Calculations on a neutral Ga vacancy defect (VGa) (8-fold site) in tetragonal Ca$_{2}$Pt$_{4}$AgGa$_{3}$ in P$\bar{4}$m2 (periodic cell with 30 atoms) with MS-B86bl yield a density of states within about 0.4 eV of the Fermi level of 0.327 states/eV per atom.
With vdW-DF-C09, we obtain for a Cd dopant on a Ti site (CdTi) in A15 Ti$_{3}$Pt (8.33% Cd doping) a density of states within about 0.4 eV of the Fermi level of 1.162 states/eV per atom.
Calculations on tetragonal CaMgLaAg in P4mm with OFR2 yield a density of states within about 0.4 eV of the Fermi level of 0.877 states/eV per atom.
Calculations on an Al dopant on a Ga site (AlGa) in tetragonal ScZn$_{2}$Ga$_{2}$ in I4/mmm (sublattice concentration 1/10) with HSE12 yield a density of states within about 0.4 eV of the Fermi level of 0.182 states/eV per atom.
With HSE06 hybrid DFT, we obtain for HfTi2AlN in Cmcm a density of states within about 0.4 eV of the Fermi level of 0.388 states/eV per atom.
Calculations on trigonal FeCo$_{3}$ in P$\bar{3}$m1 with N12 yield a density of states within about 0.4 eV of the Fermi level of 1.310 states/eV per atom, a spin polarisation near the Fermi level of -17.04 % and a largest spin moment on one atom of 1.516 μB.
With r2SCAN+rVV10, we obtain for β-NbPt$_{3}$ a density of states within about 0.4 eV of the Fermi level of 0.465 states/eV per atom.
With OFR2, we obtain for a Pb dopant on an In site (PbIn) in tetragonal HgInCl in I4/mmm (sublattice concentration 1/10) a density of states within about 0.4 eV of the Fermi level of 0.200 states/eV per atom.
Calculations on N substituting for O in Sr2TiCrO6 in Fm-3m (1 in 24) with r2SCAN meta-GGA yield a density of states within about 0.4 eV of the Fermi level of 0.184 states/eV per atom, a spin polarisation near the Fermi level of 99.42 %, a net spin moment of the cell of 7 μB and a largest spin moment on one atom of 1.840 μB.
With r2SCAN+D3(BJ), we obtain for a neutral Ca vacancy defect (VCa) in rhombohedral Ca$_{2}$LaN$_{2}$ in R$\bar{3}$m (periodic cell with 35 atoms) a density of states within about 0.4 eV of the Fermi level of 0.172 states/eV per atom.
With r2SCAN+SOC, we obtain for a K dopant on a Ba site (KBa) (site 1 of 2) in rhombohedral Ba$_{2}$PtCu in R3m (sublattice concentration 1/14) a density of states within about 0.4 eV of the Fermi level of 0.669 states/eV per atom.
Calculations on monoclinic Sn$_{2}$GeSi$_{4}$C$_{3}$ in Cm with GGA-PBEsol yield a density of states within about 0.4 eV of the Fermi level of 0.186 states/eV per atom.